Q: What does LAK give for ScIr3B (space group Pm-3m) (cell and coordinates from the r²SCAN meta-GGA)?
A: The ρ₀λ figure of merit in the constant-mean-free-path approximation is 14.3 ×10⁻¹⁶ Ω m².

Q: What does PBEsol + Landauer transport give for the twin boundary in TaN (WC-type, twin plane (33-62)) (remark: the same calculation in r2SCAN missed its lab check on pure metals' clean boundaries; sensitive to the cell, as the crystal has few channels)?
A: The specific resistance is 42.0 fΩ m², the ⟨R⟩, average electron reflection probability is 65.0 % and the areal Landauer conductance is 0.01550 ×10¹⁵ S/m².

Task: estimate the r2SCAN ΔSCF on r2SCAN+rVV10 geometries result for a C atom (in C6H15NSi; bonded to H, N and 2 C; one of 2 alike) of reacted SiH3(NiPr2) (split into C6H16NSi (on W) and H (on W)) on adsorbate-free W (110) facet (surface coverage 0.88 nm⁻²) (remark: not checked against measurements; other products may be lower).
Answer: core-level C 1s binding-energy shift (relative to C bonded to H, N and 2 C in gaseous SiH3(NiPr2), after adding the adsorbate-free surface's work function) -0.75 eV, initial-state part of the C 1s shift (relative to C bonded to H, N and 2 C in gaseous SiH3(NiPr2), after adding the adsorbate-free surface's work function) 1.45 eV and final-state (screening) part of the C 1s shift (relative to C bonded to H, N and 2 C in gaseous SiH3(NiPr2), after adding the adsorbate-free surface's work function) -2.20 eV

Task: estimate the PBEsol on r2SCAN+rVV10 geometries result for a short-circuited RuO2(110)/P4mm-BaTiO3(001)/RuO2(110) heterostructure with O-terminated RuO2 at both interfaces (11 cation planes thick, ending in TiO2, rutile RuO2 strained to fit the film, abrupt single-domain model) (remark: not checked against measurements; sensitive to spin).
Answer: out-of-plane electric field in the film (negative when opposite to the polarization) -0.2 MV/cm

Task: estimate the dielectric-dependent range-separated hybrid r2SCAN result for Cl on S's site in free-standing monolayer WSSe (Janus 2H).
Answer: lowest-energy charge state for a mid-gap Fermi level 1 e, upper limit of the stable charge-state range 1 e and lower end of the range of stable charges -1 e

Task: estimate the HSE06 on r2SCAN geometries result for an In atom (with a share of the trapped electrons; neighbours O at 2.06, 2.23, 2.24 and 2.26 Å; nearest metal Zn at 2.73 Å; 4.39 Å from the defect) at interstitial H (charge -1; as a hydroxyl; nearest metals Zn at 2.4 Å, Zn at 2.5 Å, In at 2.5 Å, In at 2.6 Å and In at 2.7 Å) in amorphous ternary oxide containing indium and zinc in a mole ratio of 1 to 1 (remark: such values missed their lab check, which had only other elements; a learned potential made the glass; it may ionize in a larger cell; metals trap two of the electrons, and in HSE06 such forms are almost never as stable as charge +1; includes a lasting rearrangement of the glass).
Answer: ¹¹⁵In C_Q -248 MHz and η (EFG) 0.54

Q: What does r2SCAN+rVV10 give for the reaction O-AlMeCl* + H2O → O-AlCl(OH)* + CH4 (co-reactant's ligand exchange; following O-H* + AlMe2Cl → O-AlMeCl* + CH4; the grafted Al is bonded to one O and one OH of the surface) on amorphous InGaZnO4 with 6.9 OH/nm² (in-plane supercell area 1.16 nm²) (remark: not checked against measurements; one patch of a glass that a learned potential made; other bonds change too)?
A: The reaction energy with both reactants and products at infinite separation is -1.49 eV, the energy of the adsorbed products relative to the separated reactants, before desorption is -1.76 eV and the E_des of the gaseous product is 0.27 eV.

Q: What does HSE06 ΔSCF on r2SCAN+rVV10 geometries give for a surface F atom (bonded to Hf; level with the surface's top heavy atom) of amorphous HfO2 with 6.7 F per nm² (remark: its lab check passed, but had no case like this; one small patch, and a learned potential made the glass; the surface is metastable, as it has a lower form)?
A: The F 1s CEBE (vs. vacuum, calibrated to one measured line) is 690.52 eV.

Q: What does DFT-PBEsol give for RP-phase Sr3Sn2O7 (cell and ions fully relaxed at 0 GPa, Cmc2₁, Ruddlesden-Popper prototype axes ordered a ≤ b)?
A: The length of lattice vector a is 4.062 Å, the unit-cell dimension b is 4.062 Å, the c-axis length is 20.589 Å and the V/Z is 169.82 Å³.

Q: What does PBE0-D3(BJ)//ωB97X-D3(BJ) give for the gas-phase dissociative ionization e⁻ + GaH2(SMe) → GaH(SMe)⁺ + H + 2 e⁻ (remark: not checked against measurements)?
A: The thermodynamic threshold energy at 0 K is 10.10 eV.

Q: What does PBE0-D3(BJ) on r2SCAN+rVV10 geometries give for one N2 molecule in amorphous Al2SiO5 (at one cell's bottleneck, in a ring of 2 Al, 3 Si and 5 O atoms, centred 1.59 Å from the nearest atom of the undisturbed glass, closest contact N to Al 2.05 Å) (remark: not checked against measurements; a learned potential made the glass)?
A: The permeation barrier (highest point on the lowest-barrier path through the glass, relative to the free gas) is 3.55 eV and the E_TS − E_min for diffusion (TS: highest point of the easiest path through the glass, min: lowest-energy site) is 2.71 eV.

Q: What does r2SCAN+rVV10 give for a rearranged form of bare β-Ga2O3(010), after replacing 10.2 O per nm² by S (1.37 nm² cell) (remark: a rebuilt layer, which a real surface needn't reach)?
A: The mean net atomic charge (Bader) of added S with 3 Ga neighbors is -0.88 e and the average S–Ga distance for added S with 3 bonded Ga neighbours is 2.353 Å.